DFT results

Q: What does HSE06+D3(BJ) give for TaF3Br in C2/m?
A: The enthalpy of formation is -2.61 eV per atom.

Task: estimate the evGW0@r²SCAN result for HKP in P1, triclinic (uniaxial strain ∥ [100]: +3%).
Answer: calculated band gap 4.11 eV

Task: estimate the r2SCAN result for C2SiV in P3m1, trigonal (uniaxial strain ∥ [11-20]: -1%).
Answer: atomic volume 10.8 Å³ per atom

Task: estimate the LDA result for Ca2MoO8Se in I-4, tetragonal (shear strain of +5.4% between the [110] and [001] directions).
Answer: calculated band gap 3.85 eV

Q: What does optB88-vdW give for Fe6AlGe in P-6m2 (spins alternating (0001) planes)?
A: The total magnetic moment per atom is 0.01 μB per atom.

Task: estimate the r2SCAN result for the barium nickel chloride BaNiCl6 in R-3m, rhombohedral (P = 4 GPa) (remark: doubtful: two programs disagree under PBEsol).
Answer: R at 589 nm 27.21 %

Task: estimate the vdW-DF-C09 result for BrFeN3O3 in P63mc, hexagonal (P = 3 GPa) (remark: doubtful).
Answer: directional harmonic mean hole mass ⟨1/m_h*⟩⁻¹ 2.737 m₀

Task: estimate the SCAN+rVV10 result for Cl5Fr4IK2 in P-3m1, trigonal (P = 2 GPa).
Answer: average electron effective mass 0.41 m₀

Q: What does EAM (force field) give for the Ti-Ni compound Ti3Ni13 in P-6m2, hexagonal?
A: The lowest zone-center optical phonon frequency (negative if imaginary) is 84.54 cm-1.

Q: What does vdW-DF-cx give for the Ni-Al compound Ni5Al6 in Immm, orthorhombic (remark: doubtful: it includes the strain energy of another functional's geometry)?
A: The enthalpy of formation is -0.61 eV per atom.

Q: What does r2SCAN give for CN3Nb4Ru4 in Pmm2, orthorhombic?
A: The N(E) within ~0.4 eV of E_F is 0.595 states/eV per atom and the total energy with respect to the I4mm-ordered phase is -3.448 meV atom⁻¹.

Q: What does revTPSS give for ZrVNi2Si4 in P4mm (remark: doubtful: it includes the strain energy of another functional's geometry)?
A: The enthalpy of formation is -0.65 eV per atom.